Simulation summary

L12 AgPt3 (space group Pm-3m), -0.8% uniaxial strain along [001]
functional: r2SCAN
remark: without LO-TO splitting
maximum zone-center phonon frequency (no LO-TO splitting): 200 cm-1

BaCdSn (space group P63/mmc)
functional: PBEsol
elastic modulus C33: 29.48 GPa
elastic modulus C44: 26.52 GPa
Poisson's ratio νH in the Hill approximation: 0.221
polycrystalline longitudinal elastic wave velocity vl: 3.232 km/s
aggregate shear-wave velocity VS: 1.935 km/s
elastic-constant Debye temperature TD: 199.4 K

Hf3Pd2Sb6Ta (space group Fmm2)
functional: HISS
mean atomic volume: 21.4 A^3/atom

AsP2Ta3 (space group P-6m2)
functional: PET-OMat-S (machine-learned potential)
minimum optical phonon frequency ω_min at the Γ point (imaginary modes negative): 120.2 cm-1

ordered Hg0.25Mg0.75Te (space group P-43m)
functional: PBEsol
mean atomic volume: 33.6 A^3/atom

NbTiZn6 (space group P4/mmm)
functional: optB86b-vdW
DOS within ~0.2 eV of EF: 0.577 states/eV per atom

MgRbSb (space group P4/nmm), at 0.5 GPa
functional: LDA
remark: doubtful
mean electronic dielectric constant ε∞: 7.796
directionally averaged long-wavelength refractive index: 2.792

ordered NdRuGe0.5Si0.5 (space group P4mm), at 4 GPa
functional: LDA (VWN)
net magnetization: 1.18 μB/atom